Calculated properties

1. Ge9Si2C5 (Pm, no. 6), at 4 GPa: optB88-vdW mean atomic volume 17 Å³/atom